{"compound": "Sr6MgRu2O12", "space_group": "No. 12", "method": "r2SCAN meta-GGA", "Ru NQCC (absolute value) [MHz]": 16.5, "highest nuclear quadrupole resonance frequency of ruthenium [MHz]": 4.79}
{"compound": "Ti5CoSb2", "space_group": "No. 140", "method": "r2SCAN meta-GGA", "average QTAIM atomic volume of Ti [Å^3]": 12.3, "average QTAIM atomic volume of Co [Å^3]": 18.5, "average QTAIM atomic volume of Sb [Å^3]": 29.2}